{"formula": "the reaction Ir(EtCp)(chd)(g) + 9/2 CH3CH2OH(g) → Ir(s) + 9/2 CH3CHO(g) + 13/2 C2H4(g)", "case": "chd: 1,3-cyclohexadiene", "xc": "RPBE//rev-vdW-DF2", "remark": "this method missed its lab check, putting depositions too far uphill", "electronic reaction energy [eV]": 3.38, "reaction free energy with each gas at 1 bar (200 °C) [eV]": -2.04, "reaction free energy with each gas at 1 bar (300 °C) [eV]": -3.01, "reaction free energy with each gas at 1 bar (400 °C) [eV]": -3.97}
{"formula": "reaction MoH2Cp2(g) + 20 H2O(g) → Mo(s) + 10 CO2(g) + 26 H2(g)", "xc": "optB88-vdW//rev-vdW-DF2", "remark": "this method missed its lab check, putting depositions too far uphill", "electronic reaction energy [eV]": 6.94, "reaction free energy with each gas at 1 bar (200 °C) [eV]": -5.03, "reaction free energy with each gas at 1 bar (300 °C) [eV]": -6.61, "reaction free energy with each gas at 1 bar (400 °C) [eV]": -8.26}
{"formula": "reaction Ni(PF3)4(g) + 2 Al(CH3)2Cl(g) + 3/2 H2(g) → NiAl(s) + Al(CH3)Cl2(g) + 4 PF3(g) + 3 CH4(g)", "xc": "optB88-vdW//rev-vdW-DF2", "remark": "this method missed its lab check, putting depositions too far uphill", "electronic reaction energy [eV]": -1.06, "reaction free energy with each gas at 1 bar (200 °C) [eV]": -3.27, "reaction free energy with each gas at 1 bar (300 °C) [eV]": -3.73, "reaction free energy with each gas at 1 bar (400 °C) [eV]": -4.17}
{"formula": "reaction Si3H8(g) → 3 Si(s) + 4 H2(g)", "xc": "r²SCAN+rVV10//rev-vdW-DF2", "remark": "not checked against measurements", "electronic reaction energy [eV]": -0.72, "reaction free energy with each gas at 1 bar (200 °C) [eV]": -2.15, "reaction free energy with each gas at 1 bar (300 °C) [eV]": -2.41, "reaction free energy with each gas at 1 bar (400 °C) [eV]": -2.68}
{"formula": "reaction Ni(tmeda)Cl2(g) + 8 SiH2Cl2(g) → NiSi2(s) + tmeda(g) + 6 SiHCl3(g) + 5 H2(g)", "case": "tmeda: tetramethylethylenediamine", "xc": "optB88-vdW//rev-vdW-DF2", "remark": "this method missed its lab check, putting depositions too far uphill", "electronic reaction energy [eV]": -2.10, "reaction free energy with each gas at 1 bar (200 °C) [eV]": -3.75, "reaction free energy with each gas at 1 bar (300 °C) [eV]": -4.03, "reaction free energy with each gas at 1 bar (400 °C) [eV]": -4.32}
{"formula": "reaction Ir(acac)3(g) + AlCl3(g) + 12 H2(g) → IrAl(s) + 15/2 C2H4(g) + 3 HCl(g) + 6 H2O(g)", "case": "acac: acetylacetonate", "xc": "r²SCAN+rVV10//rev-vdW-DF2", "remark": "this method missed its lab check, putting depositions too far uphill", "electronic reaction energy [eV]": 1.38, "reaction free energy with each gas at 1 bar (200 °C) [eV]": -0.77, "reaction free energy with each gas at 1 bar (300 °C) [eV]": -1.47, "reaction free energy with each gas at 1 bar (400 °C) [eV]": -2.13}
{"formula": "reaction 3 IrCp(CO)2(g) + 10 SiH2I2(g) → Ir3Si5(s) + 3 CpH(g) + 5 SiI4(g) + 6 CO(g) + 17/2 H2(g)", "xc": "r²SCAN+rVV10//rev-vdW-DF2", "remark": "this method missed its lab check, putting depositions too far uphill", "electronic reaction energy [eV]": -2.04, "reaction free energy with each gas at 1 bar (200 °C) [eV]": -7.10, "reaction free energy with each gas at 1 bar (300 °C) [eV]": -8.06, "reaction free energy with each gas at 1 bar (400 °C) [eV]": -9.02}
{"formula": "the reaction RuOF4(g) + SiH(CH3)3(g) → Ru(s) + SiF4(g) + CO(g) + 2 H2(g) + 2 CH3(g)", "xc": "RPBE//rev-vdW-DF2", "remark": "this method missed its lab check, putting depositions too far uphill", "electronic reaction energy [eV]": -2.74, "reaction free energy with each gas at 1 bar (200 °C) [eV]": -5.76, "reaction free energy with each gas at 1 bar (300 °C) [eV]": -6.28, "reaction free energy with each gas at 1 bar (400 °C) [eV]": -6.81}
{"formula": "reaction Rh(CH2CHCHCH2)Cp(g) + 9 (CH3)2NNH2(g) → Rh(s) + 9 CH3NCH2(g) + 9 HCN(g) + 29/2 H2(g)", "xc": "optB88-vdW//rev-vdW-DF2", "remark": "this method missed its lab check, putting depositions too far uphill", "electronic reaction energy [eV]": 14.01, "reaction free energy with each gas at 1 bar (200 °C) [eV]": -5.87, "reaction free energy with each gas at 1 bar (300 °C) [eV]": -9.13, "reaction free energy with each gas at 1 bar (400 °C) [eV]": -12.45}
{"formula": "reaction Co(iPr-dad)2(g) + Al(C2H5)3(g) → CoAl(s) + 9 C2H4(g) + 4 HCN(g) + 7/2 H2(g)", "case": "iPr-dad: 1,4-diisopropyl-1,4-diazabutadiene", "xc": "RPBE//rev-vdW-DF2", "remark": "this method missed its lab check, putting depositions too far uphill", "electronic reaction energy [eV]": 8.93, "reaction free energy with each gas at 1 bar (200 °C) [eV]": -3.16, "reaction free energy with each gas at 1 bar (300 °C) [eV]": -5.33, "reaction free energy with each gas at 1 bar (400 °C) [eV]": -7.48}
{"formula": "reaction 5 Al(C2H5)3(g) + TaCl5(g) → Ta(s) + 5 Al(C2H5)2Cl(g) + 5/2 C2H4(g) + 5/2 C2H6(g)", "xc": "r²SCAN+rVV10//rev-vdW-DF2", "remark": "this method missed its lab check, putting depositions too far uphill", "electronic reaction energy [eV]": -1.63, "reaction free energy with each gas at 1 bar (200 °C) [eV]": -4.38, "reaction free energy with each gas at 1 bar (300 °C) [eV]": -4.94, "reaction free energy with each gas at 1 bar (400 °C) [eV]": -5.47}
{"formula": "reaction Ti(CH3CH(CH3)O)4(g) + 2 SiH3CH3(g) → TiSi2(s) + 4 CH3C(CH3)O(g) + 2/3 CH3CCH(g) + 20/3 H2(g)", "xc": "r²SCAN+rVV10//rev-vdW-DF2", "remark": "this method missed its lab check, putting depositions too far uphill", "electronic reaction energy [eV]": 8.84, "reaction free energy with each gas at 1 bar (200 °C) [eV]": 2.27, "reaction free energy with each gas at 1 bar (300 °C) [eV]": 1.14, "reaction free energy with each gas at 1 bar (400 °C) [eV]": 0.00}
{"formula": "the reaction NbBr5(g) + 13/2 SiH3Cl(g) → NbSi2(s) + 5/4 SiBr4(g) + 13/4 SiH2Cl2(g) + 13/2 H2(g)", "xc": "optB88-vdW//rev-vdW-DF2", "remark": "this method missed its lab check, putting depositions too far uphill", "electronic reaction energy [eV]": -1.71, "reaction free energy with each gas at 1 bar (200 °C) [eV]": -3.36, "reaction free energy with each gas at 1 bar (300 °C) [eV]": -3.66, "reaction free energy with each gas at 1 bar (400 °C) [eV]": -3.98}
{"formula": "reaction 3/4 TiSi2(s) + SiHCl3(g) → 5/2 Si(s) + 3/4 TiCl4(g) + 1/2 H2(g)", "xc": "r²SCAN+rVV10//rev-vdW-DF2", "remark": "this method missed its lab check, putting depositions too far uphill", "electronic reaction energy [eV]": -0.17, "reaction free energy with each gas at 1 bar (200 °C) [eV]": -0.30, "reaction free energy with each gas at 1 bar (300 °C) [eV]": -0.32, "reaction free energy with each gas at 1 bar (400 °C) [eV]": -0.34}
{"formula": "reaction TaCl5(g) + 9/2 SiH4(g) → TaSi2(s) + 5/2 SiCl2(g) + 9 H2(g)", "xc": "optB88-vdW//rev-vdW-DF2", "remark": "this method missed its lab check, putting depositions too far uphill", "electronic reaction energy [eV]": 2.30, "reaction free energy with each gas at 1 bar (200 °C) [eV]": -1.47, "reaction free energy with each gas at 1 bar (300 °C) [eV]": -2.18, "reaction free energy with each gas at 1 bar (400 °C) [eV]": -2.90}
{"formula": "reaction MoCl5(g) + 2 SiHCl3(g) + 9/2 H2(g) → MoSi2(s) + 11 HCl(g)", "xc": "RPBE//rev-vdW-DF2", "remark": "this method missed its lab check, putting depositions too far uphill", "electronic reaction energy [eV]": 3.37, "reaction free energy with each gas at 1 bar (200 °C) [eV]": 1.08, "reaction free energy with each gas at 1 bar (300 °C) [eV]": 0.61, "reaction free energy with each gas at 1 bar (400 °C) [eV]": 0.14}
{"formula": "reaction 1/2 Ir(s) + N2O(g) → 1/2 IrO2(s) + N2(g)", "xc": "RPBE//rev-vdW-DF2", "remark": "not checked against measurements", "electronic reaction energy [eV]": -1.30, "reaction free energy with each gas at 1 bar (200 °C) [eV]": -1.23, "reaction free energy with each gas at 1 bar (300 °C) [eV]": -1.21, "reaction free energy with each gas at 1 bar (400 °C) [eV]": -1.19}
{"formula": "reaction 15/4 Mo3Si(s) + Si3H8(g) → 9/4 Mo5Si3(s) + 4 H2(g)", "xc": "RPBE//rev-vdW-DF2", "remark": "not checked against measurements", "electronic reaction energy [eV]": -2.47, "reaction free energy with each gas at 1 bar (200 °C) [eV]": -3.95, "reaction free energy with each gas at 1 bar (300 °C) [eV]": -4.23, "reaction free energy with each gas at 1 bar (400 °C) [eV]": -4.51}
{"formula": "reaction 11/6 TiSi2(s) + Ti(N(CH3)2)2Cl2(g) → 11/3 SiC(s) + 1/3 TiC(s) + 2 TiN(s) + 1/2 TiCl4(g) + 6 H2(g)", "xc": "r²SCAN+rVV10//rev-vdW-DF2", "remark": "this method missed its lab check, putting depositions too far uphill", "electronic reaction energy [eV]": -4.29, "reaction free energy with each gas at 1 bar (200 °C) [eV]": -8.15, "reaction free energy with each gas at 1 bar (300 °C) [eV]": -8.68, "reaction free energy with each gas at 1 bar (400 °C) [eV]": -9.22}
{"formula": "the reaction Co(CO)3(NO)(g) + 9/2 SiH2Cl2(g) → CoSi2(s) + 5/2 SiCl2(g) + 3 CO(g) + 4 HCl(g) + NH3(g) + H2O(g)", "xc": "r²SCAN+rVV10//rev-vdW-DF2", "remark": "this method missed its lab check, putting depositions too far uphill", "electronic reaction energy [eV]": 5.23, "reaction free energy with each gas at 1 bar (200 °C) [eV]": 1.37, "reaction free energy with each gas at 1 bar (300 °C) [eV]": 0.56, "reaction free energy with each gas at 1 bar (400 °C) [eV]": -0.24}
{"formula": "reaction 4 Al(C2H5)3(g) + 2 Ti(CH3)Cl3(g) → TiAl2(s) + 2 Al(C2H5)2Cl(g) + TiCl4(g) + 9 C2H2(g) + 14 H2(g)", "xc": "optB88-vdW//rev-vdW-DF2", "remark": "this method missed its lab check, putting depositions too far uphill", "electronic reaction energy [eV]": 26.03, "reaction free energy with each gas at 1 bar (200 °C) [eV]": 10.69, "reaction free energy with each gas at 1 bar (300 °C) [eV]": 8.16, "reaction free energy with each gas at 1 bar (400 °C) [eV]": 5.61}
{"formula": "reaction 2 Ni(CH2CHCH2)2(g) + 4 SiHCl3(g) → Ni2Si(s) + 3 SiCl4(g) + 4 CH3CHCH2(g)", "xc": "r²SCAN+rVV10//rev-vdW-DF2", "remark": "this method missed its lab check, putting depositions too far uphill", "electronic reaction energy [eV]": -5.08, "reaction free energy with each gas at 1 bar (200 °C) [eV]": -5.52, "reaction free energy with each gas at 1 bar (300 °C) [eV]": -5.67, "reaction free energy with each gas at 1 bar (400 °C) [eV]": -5.81}
{"formula": "reaction 2 Ru(acac)3(g) + 15 H2(g) + 3 SiH4(g) → Ru2Si3(s) + 15 C2H4(g) + 12 H2O(g)", "case": "acac: acetylacetonate", "xc": "optB88-vdW//rev-vdW-DF2", "remark": "this method missed its lab check, putting depositions too far uphill", "electronic reaction energy [eV]": -1.21, "reaction free energy with each gas at 1 bar (200 °C) [eV]": -6.22, "reaction free energy with each gas at 1 bar (300 °C) [eV]": -7.74, "reaction free energy with each gas at 1 bar (400 °C) [eV]": -9.18}
{"formula": "the reaction 2 Ru(s) + B2H6(g) → 2 RuB(s) + 3 H2(g)", "xc": "optB88-vdW//rev-vdW-DF2", "remark": "not checked against measurements", "electronic reaction energy [eV]": -1.14, "reaction free energy with each gas at 1 bar (200 °C) [eV]": -2.46, "reaction free energy with each gas at 1 bar (300 °C) [eV]": -2.66, "reaction free energy with each gas at 1 bar (400 °C) [eV]": -2.87}
{"formula": "decomposition reaction W(CO)6(g) → W(s) + 6CO(g)", "xc": "r²SCAN+rVV10//rev-vdW-DF2", "remark": "this method missed its lab check, putting depositions too far uphill", "electronic reaction energy [eV]": 5.09, "reaction free energy with each gas at 1 bar (200 °C) [eV]": 1.32, "reaction free energy with each gas at 1 bar (300 °C) [eV]": 0.61, "reaction free energy with each gas at 1 bar (400 °C) [eV]": -0.10}
{"formula": "the reaction Cu(acac)2(g) + 28/9 Al(CH3)3(g) → CuAl2(s) + 10/9 Al(acac)(CH3)2(g) + 8/9 CH2CCHCCH(g) + 16/9 CO(g) + 4/3 H2(g) + 16/3 CH4(g)", "case": "acac: acetylacetonate", "xc": "optB88-vdW//rev-vdW-DF2", "remark": "this method missed its lab check, putting depositions too far uphill", "electronic reaction energy [eV]": -0.02, "reaction free energy with each gas at 1 bar (200 °C) [eV]": -3.90, "reaction free energy with each gas at 1 bar (300 °C) [eV]": -4.61, "reaction free energy with each gas at 1 bar (400 °C) [eV]": -5.32}
{"formula": "reaction Ru(acac)2(CO)2(g) + 6 Al(C2H5)3(g) → RuAl6(s) + 2 CH3CCC(CH3)O(g) + 11 C2H4(g) + 7 C2H6(g) + 2 CO(g) + H2(g) + 2 H2O(g)", "case": "acac: acetylacetonate", "xc": "RPBE//rev-vdW-DF2", "remark": "this method missed its lab check, putting depositions too far uphill", "electronic reaction energy [eV]": 5.22, "reaction free energy with each gas at 1 bar (200 °C) [eV]": -7.58, "reaction free energy with each gas at 1 bar (300 °C) [eV]": -10.02, "reaction free energy with each gas at 1 bar (400 °C) [eV]": -12.42}
{"formula": "the reaction 2 Ir(C2H4)2Cp(g) + 9 AlH3(N(CH3)3)(g) → Ir2Al9(s) + 2 CpH(g) + 9 N(CH3)3(g) + 4 C2H4(g) + 25/2 H2(g)", "xc": "optB88-vdW//rev-vdW-DF2", "remark": "this method missed its lab check, putting depositions too far uphill", "electronic reaction energy [eV]": -4.37, "reaction free energy with each gas at 1 bar (200 °C) [eV]": -14.93, "reaction free energy with each gas at 1 bar (300 °C) [eV]": -16.99, "reaction free energy with each gas at 1 bar (400 °C) [eV]": -19.06}
{"formula": "formation of solid CoSi from gaseous Co(CO)4 and SiH2I2 with release of 4 CO(g) and 2 HI(g)", "xc": "RPBE//rev-vdW-DF2", "remark": "this method missed its lab check, putting depositions too far uphill", "electronic reaction energy [eV]": 2.32, "reaction free energy with each gas at 1 bar (200 °C) [eV]": -0.35, "reaction free energy with each gas at 1 bar (300 °C) [eV]": -0.85, "reaction free energy with each gas at 1 bar (400 °C) [eV]": -1.35}
{"formula": "reaction W((CH3)3CN)2(N(CH3)2)2(g) + 2 SiH4(g) → WSi2(s) + 2 CH3C(CH2)CH3(g) + 2 CH3NCH2(g) + 3 H2(g) + 2 NH3(g)", "xc": "optB88-vdW//rev-vdW-DF2", "remark": "this method missed its lab check, putting depositions too far uphill", "electronic reaction energy [eV]": 2.02, "reaction free energy with each gas at 1 bar (200 °C) [eV]": -2.31, "reaction free energy with each gas at 1 bar (300 °C) [eV]": -3.15, "reaction free energy with each gas at 1 bar (400 °C) [eV]": -4.00}
{"formula": "reaction Ni(EtCp)2(g) + 3 AlH3(N(CH3)3)(g) → NiAl3(s) + 2 cyclo[C(CHCH3)CHCHCHCH](g) + 3 N(CH3)3(g) + 11/2 H2(g)", "xc": "optB88-vdW//rev-vdW-DF2", "remark": "this method missed its lab check, putting depositions too far uphill", "electronic reaction energy [eV]": 0.33, "reaction free energy with each gas at 1 bar (200 °C) [eV]": -4.03, "reaction free energy with each gas at 1 bar (300 °C) [eV]": -4.84, "reaction free energy with each gas at 1 bar (400 °C) [eV]": -5.66}
{"formula": "reaction 179/14 Ni2Si(s) + Ni(dmap)2(g) → 6/7 Ni31Si12(s) + 1/2 Si3N4(s) + SiO2(s) + 4 C(s) + 6 CH4(g)", "case": "dmap: 1-dimethylamino-2-propoxide", "xc": "RPBE//rev-vdW-DF2", "remark": "this method missed its lab check, putting depositions too far uphill", "electronic reaction energy [eV]": -9.22, "reaction free energy with each gas at 1 bar (200 °C) [eV]": -12.95, "reaction free energy with each gas at 1 bar (300 °C) [eV]": -13.61, "reaction free energy with each gas at 1 bar (400 °C) [eV]": -14.25}